First-principles data

r2SCAN+rVV10 gives CdI2-type palladium ditelluride a density of states within about 0.2 eV of the Fermi level of 0.470 states/eV per atom.
DFT (PBE) gives CaPbNb$_{2}$O$_{6}$ (P4/mmm) a density of states within about 0.2 eV of the Fermi level of 0.331 states/eV per atom.
DFT (PBE) gives ordered LaW$_{0.5}$Mo$_{0.5}$N$_{3}$ (Pmm2) (+2.4% strain applied along the [010] axis) a density of states within about 0.2 eV of the Fermi level of 0.086 states/eV per atom, an energy relative to the unstrained cell of 3.937 meV/atom and a uniaxial stress, positive in tension of 3.809 GPa.
DFT-LDA gives InGaPSb (R3m) (+2.25% shear strain between [0001] and [1-100]) a density of states within about 0.2 eV of the Fermi level of 0.136 states/eV per atom, an energy relative to the unstrained cell of 1.057 meV/atom and a shear stress of 0.561 GPa.
rSCAN gives La$_{3}$Ni$_{2}$B$_{2}$N$_{3}$ (I4/mmm) (+2.4% biaxial strain parallel to (001), zero out-of-plane strain) a density of states within about 0.2 eV of the Fermi level of 0.342 states/eV per atom.
RPBE predicts that PtAuAg2Zn4 (Pmmm) (on the lattice of PtAuCu2Zn4) has a density of states within about 0.2 eV of the Fermi level of 0.280 states/eV per atom.
MS2 gives NbBiI (P3m1) a density of states within about 0.2 eV of the Fermi level of 1.064 states/eV per atom and a mean Fermi velocity of 2.708 10⁵ m/s.
DFT (PBE) predicts that Co$_{5}$PdNi$_{4}$ (P3m1) has a density of states within about 0.2 eV of the Fermi level of 1.009 states/eV per atom, a spin polarisation near the Fermi level of -67.66 % and a largest spin moment on one atom of 1.810 μB.
SCAN predicts that PdPtAl$_{4}$ (R$\bar{3}$m) (at 7.5 gigapascals) has a density of states within about 0.2 eV of the Fermi level of 0.371 states/eV per atom.
r2SCAN meta-GGA predicts that Ag$_{2}$AuSn (P3m1) (lattice parameters set to Ag$_{2}$CuSn values) (remark: doubtful) has a density of states within about 0.2 eV of the Fermi level of 0.283 states/eV per atom.
rSCAN predicts that CoAuIn$_{4}$ (R$\bar{3}$m) has a density of states within about 0.2 eV of the Fermi level of 0.556 states/eV per atom.
LAK gives ordered Ge$_{0.75}$Sn$_{0.25}$ (Fm$\bar{3}$m) (lattice parameters set to Ni$_{3}$Sn values) a density of states within about 0.2 eV of the Fermi level of 0.382 states/eV per atom and a mean Fermi velocity of 16.25 10⁵ m/s.
DFT (PBEsol) predicts that TaMoIr$_{3}$Co$_{3}$ (Amm2) (+1.5% biaxial strain parallel to (010), zero out-of-plane strain) has a density of states within about 0.2 eV of the Fermi level of 0.759 states/eV per atom, an energy relative to the unstrained cell of 13.32 meV/atom and a mean in-plane stress, positive in tension of 10.66 GPa.
SCAN gives ThPt$_{2}$Si$_{2}$ (P4/nmm) (ε$_{biax}$ = -1% in the (001) plane) a density of states within about 0.2 eV of the Fermi level of 0.322 states/eV per atom.
r2SCAN meta-GGA gives HfNbN$_{2}$ (P$\bar{6}$m2) (at 10 gigapascals) a density of states within about 0.2 eV of the Fermi level of 0.323 states/eV per atom and a mean Fermi velocity of 4.843 10⁵ m/s.
DFT-LDA predicts that SnSiGe2 (P3m1) (+2% biaxial strain in the (0001) plane) has a density of states within about 0.2 eV of the Fermi level of 0.056 states/eV per atom, an energy relative to the unstrained cell of 9.039 meV/atom and a mean in-plane stress, positive in tension of 2.989 GPa.